First-principles data

interstitial Cl in amorphous InGaZnO4, at a site where it rests at charge -1 as a chloride ion, with Cl bonded to Zn at 2.63 Å, In at 2.69 Å, Zn at 2.81 Å, In at 2.96 Å, Fermi level at the conduction band minimum, against ½Cl2 by DD-PBE0 (remark: a learned potential made the glass; not checked against measurements; one site in one model) => formation energy in charge state -1 -1.21 eV
Hf(NH3)Cp2Cl2 adsorbed on Hf/N-terminated HfN(100) by RPBE//rev-vdW-DF2 (remark: the same calculation in rev-vdW-DF2 missed its lab check; some starts fell apart, so it may be short-lived) => reaction energy of formation from solid hafnium and the gases CH<sub>4</sub>, HCl, NH<sub>3</sub> and H<sub>2</sub> 8.63 eV
F on O's site in amorphous Ga-Zn oxide (Ga:Zn = 1:1), at an O site originally bonded to Ga at 1.86 Å, Ga at 1.87 Å, Zn at 1.93 Å, Fermi level at the conduction band minimum, against ½F2 and ½O2 by r2SCAN (remark: a learned potential made the glass; not checked against measurements; one site in one model) => formation energy in charge state +1 -0.75 eV
F-for-O substitution in amorphous In-Ga oxide with 3 In to every 1 Ga, E<sub>F</sub> at CBM, vs. ½F<sub>2</sub> and ½O<sub>2</sub>, original O-site coordination: 1 Ga (1.95 Å) + 3 In (2.14, 2.26, 2.45 Å) by r2SCAN (remark: a learned potential made the glass; not checked against measurements; one site in one model; includes a lasting rearrangement of the glass) => formation energy in charge state +1 -1.51 eV
F on O's site in amorphous Ga-Zn oxide (Ga:Zn = 1:2), mean over sites, Fermi level at the conduction band minimum, against ½F2 and ½O2 by HISS (remark: a learned potential made the glass; not checked against measurements; some of its traps are shallow in r2SCAN, and may ionise in a larger cell) => formation energy in charge state -1 0.09 eV
an Al vacancy near the interface of pseudomorphic Al0.25Ga0.75N on GaN(0001), 6.1 Å into the Al0.25Ga0.75N from interface 2, the N face, (000-1), of GaN against Al0.25Ga0.75N, at a site bonded to 4 N, Fermi level at the VBM of GaN, against fcc Al by HSE06 (remark: one site in one model; the defect moves or rebonds away from this site; a hybrid's energy for a metal is a doubtful reference; not checked against measurements) => defect formation energy in charge state +4 7.26 eV, defect formation energy in charge state +3 7.22 eV, defect formation energy in charge state +2 8.09 eV
CH3O adsorbed on Ru(10-15) precovered with 1.8 acac per nm², 1.69 nm² cell, acac: acetylacetonate by optB88-vdW//rev-vdW-DF2 (remark: the same calculation in rev-vdW-DF2 missed its lab check on clean surfaces) => formation energy taking CH<sub>4</sub>(g), H<sub>2</sub>O(g) and H<sub>2</sub>(g) as reference states -0.28 eV
atomic Si adsorbed on Si-terminated tetragonal WSi2(112) precovered with 12.1 O per nm², lateral cell area: 1.24 nm² by RPBE//rev-vdW-DF2 (remark: the same calculation in rev-vdW-DF2 missed its lab check on clean surfaces; the surface itself rearranges; the layer rearranges into a higher form than its reference, and a lower one may exist; may include a further rebuilding of the surface) => E<sub>form</sub> using SiH<sub>4</sub> gas and H<sub>2</sub> gas as references 0.72 eV, ΔE<sub>ads</sub> relative to the clean surface (positive = weaker adsorption) 0.67 eV
Ga substituting for Hf near the a-HfO<sub>2</sub>/a-InGa<sub>3</sub>Zn<sub>2</sub>O<sub>8</sub> interface, 1.9 Å into the amorphous HfO2 from interface 1, at a site bonded to 6 O, Fermi level at the VBM of amorphous InGa3Zn2O8, against α-Ga and hcp Hf by HISS (remark: one site in one model; not converged with the cell's size; a hybrid's energy for a metal is a doubtful reference; not checked against measurements) => defect formation energy in charge state +1 4.63 eV
SiHI<sub>2</sub> adsorbed on the CO-precovered Si-terminated CoSi<sub>2</sub>(111) surface (3.6 CO/nm²), lateral cell area: 1.12 nm² by r2SCAN+rVV10//rev-vdW-DF2 (remark: the same calculation in rev-vdW-DF2 missed its lab check on clean surfaces) => formation energy taking HI(g), SiH<sub>4</sub>(g) and H<sub>2</sub>(g) as reference states -2.54 eV
interstitial O near the interface of SiO2 on the polar faces of 4H-SiC, 2.2 Å into the 4H-SiC from interface 2, the C face, (000-1), of 4H-SiC against SiO2, bonded to 3 Si at charge +2, bonded to 1 C + 2 Si at charge -2, Fermi level at the VBM of 4H-SiC, against O2 molecules by HSE06 (remark: one site in one model; includes a wider rearrangement of the stack; involves a charge that breaks a bond of the interface's own; the defect moves or rebonds away from this site; its depth differs with its charge; not checked against measurements) => defect formation energy in charge state +1 -1.91 eV
Zr(CH3CH(CH2)CH3)F3 adsorbed on Al-terminated D023-ZrAl3(110) by rev-vdW-DF2 (remark: this method missed its lab check) => formation energy referenced to solid Zr and gas-phase CH<sub>4</sub>, HF and H<sub>2</sub> -4.46 eV
interstitial O near the a-HfO<sub>2</sub>/a-InGaZnO<sub>4</sub> interface, 0.0 Å into the amorphous HfO2 from interface 1, bonded to 2 O at charge +2, bonded to 1 Ga + 1 Hf + 1 Zn at charge -2, Fermi level at the VBM of amorphous InGaZnO4, against O2 molecules by HISS (remark: one site in one model; not checked against measurements) => defect formation energy in charge state +1 -1.15 eV
an O vacancy near the interface of SiO2 on Si0.75Ge0.25(110) strained to Si, 5.1 Å into the amorphous SiO2 from interface 1, at a site bonded to 2 Si, Fermi level at the VBM of Si0.75Ge0.25, against O2 molecules by HISS (remark: one site in one model; not checked against measurements) => defect formation energy in charge state 0 5.87 eV
CH<sub>3</sub>N(CH<sub>3</sub>)CH<sub>2</sub>CH<sub>2</sub>(ads) on Ni<sub>2</sub>Al<sub>3</sub>(10-11) with Al termination by optB88-vdW//rev-vdW-DF2 (remark: the same calculation in rev-vdW-DF2 missed its lab check) => formation energy taking CH<sub>4</sub>(g), NH<sub>3</sub>(g) and H<sub>2</sub>(g) as reference states 1.73 eV
O_i in a-Ga-Zn-O (Ga:Zn = 5:1), where the defect of charge 0 is a peroxide species, first O coordinated to Ga at 1.98 Å and Zn at 2.02 Å, second to Ga at 1.89 Å and Zn at 2.06 Å, E<sub>F</sub> at the bottom of the conduction band, with respect to 1/2 O<sub>2</sub> by HISS (remark: a learned potential made the glass; not checked against measurements, and a related check on crystals missed; one site in one model) => formation energy in charge state -2 -3.27 eV